At the PET-OMAD-S (machine-learned potential) level, MgSeO4 (I-4) shows a modulus of rigidity (Hill average) of 8.99 GPa, a Young's modulus E in the Hill approximation of 21.84 GPa, a relative energy vs. the Cmcm polymorph of 60.58 meV atom⁻¹, a Poisson's ratio (Hill) of 0.214, a longitudinal wave speed cL in a polycrystal of 3.162 km s⁻¹ and a vt (polycrystal) of 1.906 km s⁻¹.